{"compound": "amorphous InGaZnO4", "system": "metal with a share of the trapped electrons at an O vacancy (charge 0)", "method": "DFT (r2SCAN)", "remark": "such values missed their lab check; a learned potential made the glass; some sites may ionize in a larger cell; some sites include a lasting rearrangement of the glass", "size of the quadrupole coupling C_Q of ⁶⁷Zn (mean over the 3 sites where it's bonded to 4 O) [MHz]": 11.9, "mean abs(C_Q) of ⁷¹Ga for 38 sites with Ga as that atom [MHz]": 18.4, "lowest gallium-71 quadrupolar coupling magnitude C_Q across 38 sites where the atom is gallium [MHz]": 6.8, "largest magnitude of the ⁷¹Ga quadrupole coupling constant C_Q over 38 sites where the metal is Ga [MHz]": 32.4, "1σ scatter in the magnitude of C_Q(⁷¹Ga) over 38 sites occupied by Ga [MHz]": 6.6, "size of the quadrupole coupling C_Q of ⁷¹Ga (mean over the 30 sites where it's bonded to 3 O) [MHz]": 18.0}
{"compound": "hydroxylated α-cristobalite SiO2(101) with 4.9 single silanols per nm²", "system": "reaction O-HfCl3* + iPrOH → O-HfCl2(OiPr)* + HCl (co-reactant's ligand exchange; following O-H* + HfCl4 → O-HfCl3* + HCl; the grafted Hf is bonded to one O and one OH of the surface), cell cross-section 1.63 nm² parallel to the surface", "method": "HSE06-D3(BJ)//r2SCAN+rVV10", "remark": "r2SCAN+rVV10 missed its lab check on barriers", "barrier height referenced to the adsorbed state [eV]": 0.98, "apparent barrier referenced to separated reactants [eV]": -0.20, "reverse reaction barrier relative to the adsorbed product state [eV]": 0.08, "energetic span of the reaction path, desorption included (largest rise from any state to a later one) [eV]": 1.23}